With r2SCAN+SOC, we obtain for Sn substituting for Ti in TiSi2 (space group P3212) (1 in 9) a near-Fermi-level density of states (DOS, window half-width ≈ 0.4 eV) of 0.360 states/eV per atom.
Calculations on Ca2AgGa3Al4 (space group C222) with r2SCAN+SOC yield a near-Fermi-level density of states (DOS, window half-width ≈ 0.4 eV) of 0.254 states/eV per atom.
With r2SCAN+rVV10+SOC, we obtain for neutral Pd on the Al site (10-fold site) in Al8Pd4Sr (space group C2/m) (26-atom cell) a near-Fermi-level density of states (DOS, window half-width ≈ 0.4 eV) of 0.328 states/eV per atom.
With r2SCAN+SOC, we obtain for SrCaRuCuZn6 (space group Cm) a near-Fermi-level density of states (DOS, window half-width ≈ 0.4 eV) of 0.415 states/eV per atom.
Calculations on the neutral Zn self-interstitial in Au2Sc2Zn3 (space group C2/m) (28-atom cell) with DFT-PBEsol yield a near-Fermi-level density of states (DOS, window half-width ≈ 0.4 eV) of 0.500 states/eV per atom.
With BEEF-vdW, we obtain for NiSiY (space group I41md) a near-Fermi-level density of states (DOS, window half-width ≈ 0.4 eV) of 0.716 states/eV per atom.
Calculations on a neutral C vacancy defect (next to 6 W) in C2N4Ta3W3 (space group P3m1) (48-atom cell) with HSEsol yield a near-Fermi-level density of states (DOS, window half-width ≈ 0.4 eV) of 0.137 states/eV per atom.
With DFT-r2SCAN, we obtain for a substitutional Fe impurity at the Co site (next to 4 Co and 8 Pt) in Co5Pd2Pt3 (space group P4/mmm) (20% Fe) a near-Fermi-level density of states (DOS, window half-width ≈ 0.4 eV) of 0.789 states/eV per atom, a spin polarisation near the Fermi level of -64.28 %, a total spin magnetic moment of the cell of 13 μB and a largest local spin magnetic moment μ_spin of 3.167 μB.
Calculations on a neutral O vacancy defect in Ag2O4P (space group I4/mmm) (28-atom cell) with mBEEF yield a near-Fermi-level density of states (DOS, window half-width ≈ 0.4 eV) of 0.329 states/eV per atom.
With DFT-PBEsol, we obtain for a neutral Al vacancy defect in Al2O9Sr3Ti (space group P-3m1) (45-atom cell) a near-Fermi-level density of states (DOS, window half-width ≈ 0.4 eV) of 0.723 states/eV per atom.
With DFT-r2SCAN, we obtain for a neutral In vacancy defect (11-fold site) in CoIn5Yb (space group P4/mmm) (28-atom cell) (remark: doubtful: the average over energy may be far from the value at the Fermi level itself, and can even change the other way) a near-Fermi-level density of states (DOS, window half-width ≈ 0.4 eV) of 1.565 states/eV per atom.
With optB88-vdW+U, we obtain for AgCuLi2O4 (space group Pmm2) a near-Fermi-level density of states (DOS, window half-width ≈ 0.4 eV) of 0.405 states/eV per atom.